HSE06 (relaxed in HSE06) gives a single water molecule incorporated molecularly or as two hydroxyl groups in amorphous indium gallium zinc oxide (In:Ga:Zn = 1:1:2) (Fermi level at the conduction band minimum, against water vapour) (remark: a learned potential made the glass; not checked against measurements, and a related check on crystals missed; without dispersion) a standard deviation over sites beside voids of the formation energy (charge 0, as two hydroxyls) of 0.33 eV and a standard deviation over sites beside voids of the formation energy (charge 0, as a whole molecule) of 0.31 eV.

r2SCAN meta-GGA gives an interstitial H$_{2}$ molecule in amorphous In-Ga-Zn oxide (In:Ga:Zn = 3:1:2) (Fermi level at the conduction band minimum, against H2 gas) (remark: a learned potential made the glass; not checked against measurements) a formation energy SD across sites bordering voids (H$_{2}$ undissociated, charge state 0) of 0.16 eV.

HSE06 hybrid DFT predicts that amorphous In-Zn-O (In:Zn = 1:1) containing one interstitial O$_{2}$ molecule (Fermi level at the conduction band minimum, against O2 gas) (remark: a learned potential made the glass; not checked against measurements, and a related check on crystals missed; without dispersion) has a s.d. of the q = 0 defect formation energy (DFE) among sites next to voids of 0.63 eV, a s.d. of the q = -1 defect formation energy (DFE) among sites next to voids of 0.29 eV and a s.d. of the q = -2 defect formation energy (DFE) among sites next to voids of 0.19 eV.

HSE06 (relaxed in HSE06) predicts that amorphous In-Zn-O (In:Zn = 1:3) containing one interstitial H$_{2}$ molecule (Fermi level at the conduction band minimum, against H2 gas) (remark: a learned potential made the glass; not checked against measurements) has a formation energy SD across sites bordering voids (H$_{2}$ undissociated, charge state 0) of 0.24 eV.

DD-PBE0 predicts that an interstitial N$_{2}$ molecule in amorphous In-Ga-Zn oxide (In:Ga:Zn = 1:2:1) (Fermi level at the conduction band minimum, against N2 gas) (remark: a learned potential made the glass; not checked against measurements; without dispersion) has a s.d. of the q = 0 defect formation energy (DFE) among sites next to voids of 0.24 eV.

HSE06 (relaxed in HSE06) predicts that an interstitial N2 molecule in amorphous In-Ga oxide (In:Ga = 2:1) (Fermi level at the conduction band minimum, against N2 gas) (remark: a learned potential made the glass; not checked against measurements; without dispersion) has a s.d. of the q = 0 defect formation energy (DFE) among sites next to voids of 0.66 eV.

HSE06 (relaxed in HSE06) predicts that an interstitial N$_{2}$ molecule in amorphous In-Ga-Zn oxide (In:Ga:Zn = 4:2:3) (Fermi level at the conduction band minimum, against N2 gas) (remark: a learned potential made the glass; not checked against measurements; without dispersion) has a s.d. of the q = 0 defect formation energy (DFE) among sites next to voids of 0.39 eV.

r2SCAN meta-GGA predicts that (N$_{2}$)_i in low-density a-InGaZnO$_{4}$ (ρ = 5.53 g cm⁻³) (Fermi level at the conduction band minimum, against N2 gas) (remark: a learned potential made the glass; not checked against measurements; without dispersion) has a s.d. of the q = 0 defect formation energy (DFE) among sites next to voids of 0.35 eV.

HSE06 hybrid DFT predicts that amorphous In-Ga-O (In:Ga = 3:1) containing one interstitial N$_{2}$ molecule (Fermi level at the conduction band minimum, against N2 gas) (remark: a learned potential made the glass; not checked against measurements; without dispersion) has a s.d. of the q = 0 defect formation energy (DFE) among sites next to voids of 0.24 eV.

HSE06 hybrid DFT gives an interstitial H2 molecule in amorphous In-Ga-Zn oxide (In:Ga:Zn = 1:3:2) (Fermi level at the conduction band minimum, against H2 gas) (remark: a learned potential made the glass; not checked against measurements) a formation energy SD across sites bordering voids (H$_{2}$ undissociated, charge state 0) of 0.09 eV.

r2SCAN meta-GGA predicts that amorphous In-Zn-O (In:Zn = 2:1) containing one interstitial O$_{2}$ molecule (Fermi level at the conduction band minimum, against O2 gas) (remark: a learned potential made the glass; not checked against measurements, and a related check on crystals missed; without dispersion) has a s.d. of the q = 0 defect formation energy (DFE) among sites next to voids of 0.36 eV, a s.d. of the q = -1 defect formation energy (DFE) among sites next to voids of 0.46 eV and a s.d. of the q = -2 defect formation energy (DFE) among sites next to voids of 0.50 eV.